DFT results

* tetragonal Ir3CuAl4 [P4/mmm], (110) facet, d_slab = 4.2 Å: hybrid DFT (HSE06) (remark: doubtful) electronic DOS in a window of about ±0.2 eV centered on the Fermi energy 0.399 states/eV per atom
* tetragonal VHfTaC3 [I4mm], (100) facet, d_slab = 6.3 Å: HISS+SOC electronic DOS in a window of about ±0.2 eV centered on the Fermi energy 0.353 states/eV per atom
* tetragonal BaNiAuP [P4/nmm]: GAM electronic DOS in a window of about ±0.2 eV centered on the Fermi energy 0.676 states/eV per atom
* tetragonal MoRh2Co [I4/mmm], (100) facet, d_slab = 5.6 Å: DFT-LDA electronic DOS in a window of about ±0.2 eV centered on the Fermi energy 1.809 states/eV per atom, spin polarization near E_F -24.44 %, largest local spin magnetic moment μ_spin 1.549 Bohr magnetons
* Sc3HfC2Sb2 [P3m1]: DFT (r2SCAN) electronic DOS in a window of about ±0.2 eV centered on the Fermi energy 0.462 states/eV per atom
* tetragonal YFePdSi2 [I-4m2], (100) facet, d_slab = 7.9 Å: DFT (r2SCAN) electronic DOS in a window of about ±0.2 eV centered on the Fermi energy 0.665 states/eV per atom, spin polarization near E_F -18.38 %, largest local spin magnetic moment μ_spin 2.092 Bohr magnetons
* tetragonal SrRuSn3 [I4mm], (100) facet, d_slab = 9.6 Å: DFT (PBEsol) electronic DOS in a window of about ±0.2 eV centered on the Fermi energy 0.684 states/eV per atom
* hexagonal PtPd3 [P-6m2], (11-20) facet, d_slab = 4.1 Å: optB88-vdW electronic DOS in a window of about ±0.2 eV centered on the Fermi energy 2.345 states/eV per atom
* rhombohedral Nb2Mo3 [R-3m], (0001) facet, d_slab = 9.2 Å: hybrid DFT (HSE06) electronic DOS in a window of about ±0.2 eV centered on the Fermi energy 0.839 states/eV per atom
* monoclinic PdNiSn4 [P21/c], (010) facet, d_slab = 13.9 Å: r2SCAN+rVV10 (remark: doubtful) electronic DOS in a window of about ±0.2 eV centered on the Fermi energy 0.342 states/eV per atom
* rhombohedral SrAuAg2 [R3m]: DFT (PBEsol) electronic DOS in a window of about ±0.2 eV centered on the Fermi energy 0.336 states/eV per atom, mean Fermi velocity ⟨v_F⟩ 8.117 10⁵ m/s
* orthorhombic AuGa [Pnma], (110) facet, d_slab = 4.7 Å: DFT (r2SCAN) electronic DOS in a window of about ±0.2 eV centered on the Fermi energy 0.381 states/eV per atom
* orthorhombic IrNi5 [Amm2], (010) facet, d_slab = 3.8 Å: DFT (r2SCAN) electronic DOS in a window of about ±0.2 eV centered on the Fermi energy 0.971 states/eV per atom, spin polarization near E_F -63.31 %, largest local spin magnetic moment μ_spin 1.300 Bohr magnetons
* tetragonal PdNi2Al3 [P4/mmm]: vdW-DF-cx electronic DOS in a window of about ±0.2 eV centered on the Fermi energy 0.390 states/eV per atom
* tetragonal CoNbGe2 [P4/nmm], (100) facet, d_slab = 9.2 Å: hybrid DFT (HSE06) electronic DOS in a window of about ±0.2 eV centered on the Fermi energy 0.365 states/eV per atom
* YbZnSn, (11-20)-oriented slab, ~9 Å thick: DFT (r2SCAN) electronic DOS in a window of about ±0.2 eV centered on the Fermi energy 2.199 states/eV per atom
* rhombohedral Ba2Pd6GaAs [R-3m], (11-20) facet, d_slab = 9.9 Å: HISS electronic DOS in a window of about ±0.2 eV centered on the Fermi energy 0.240 states/eV per atom
* monoclinic Sr2Pt2Al3 [C2/m], (100) facet, d_slab = 4.9 Å: SOGGA (remark: doubtful) electronic DOS in a window of about ±0.2 eV centered on the Fermi energy 0.569 states/eV per atom
* Y3Ag8, (001)-oriented slab, around 11 Å thick, {210} surface in the parent cubic setting, substitutional Cu on the outermost Ag sites: HSE12s electronic DOS in a window of about ±0.2 eV centered on the Fermi energy 0.436 states/eV per atom
* tetragonal TiTa2Ge2 [P4/mbm], (100) facet, d_slab = 13.4 Å: DFT (PBEsol) electronic DOS in a window of about ±0.2 eV centered on the Fermi energy 0.639 states/eV per atom
* monoclinic Mg2Pd3Zn4 [C2/m]: hybrid DFT (HSE06) electronic DOS in a window of about ±0.2 eV centered on the Fermi energy 0.225 states/eV per atom
* Hf2CoNi6, (001)-oriented slab, around 12 Å in thickness, indices relative to the ordered structure's axes, outermost Ni exchanged for Pd: DFT (PBEsol) electronic DOS in a window of about ±0.2 eV centered on the Fermi energy 0.966 states/eV per atom, spin polarization near E_F -22.47 %, largest local spin magnetic moment μ_spin 0.721 Bohr magnetons
* triclinic Ti2TaNb3 [P-1], (100) facet, d_slab = 10.4 Å: r2SCAN+D3(BJ)-ATM electronic DOS in a window of about ±0.2 eV centered on the Fermi energy 1.287 states/eV per atom
* hexagonal ScNbC2 [P63/mmc], (11-20) facet, d_slab = 6.4 Å: DFT (r2SCAN) electronic DOS in a window of about ±0.2 eV centered on the Fermi energy 0.277 states/eV per atom
* hexagonal Hf6GaP2 [P-62m], (10-10) facet, d_slab = 18.5 Å: SOGGA electronic DOS in a window of about ±0.2 eV centered on the Fermi energy 0.665 states/eV per atom
* tetragonal Mg5Au4Ge [P4/mmm], (101) facet, d_slab = 9.5 Å: DFT (PBEsol) (remark: doubtful) electronic DOS in a window of about ±0.2 eV centered on the Fermi energy 0.321 states/eV per atom
* rhombohedral Nb6Mn7 [R-3m], (10-11) facet, d_slab = 8.2 Å: DFT (r2SCAN) (remark: doubtful) electronic DOS in a window of about ±0.2 eV centered on the Fermi energy 0.930 states/eV per atom, spin polarization near E_F 2.97 %, largest local spin magnetic moment μ_spin 3.986 Bohr magnetons
* monoclinic VNi2Te3 [P21/m], atomically thin sheet, 1-layer: rVV10 electronic DOS in a window of about ±0.2 eV centered on the Fermi energy 0.670 states/eV per atom
* hexagonal MoRu4Co [P-6m2], (11-20) facet, d_slab = 6.7 Å: r2SCAN+rVV10 electronic DOS in a window of about ±0.2 eV centered on the Fermi energy 1.039 states/eV per atom, spin polarization near E_F 6.47 %, largest local spin magnetic moment μ_spin 2.148 Bohr magnetons
* tetragonal CaScTaIr2 [I-4m2], (100) facet, d_slab = 4.3 Å: DFT (PBEsol) electronic DOS in a window of about ±0.2 eV centered on the Fermi energy 1.082 states/eV per atom
* V5GaAl2 [I4/mmm], (100) surface, 5.5 Å film: hybrid DFT (HSE06) electronic DOS in a window of about ±0.2 eV centered on the Fermi energy 0.621 states/eV per atom
* hexagonal Nb4InC2Se [P-6m2]: DFT (r2SCAN) electronic DOS in a window of about ±0.2 eV centered on the Fermi energy 0.397 states/eV per atom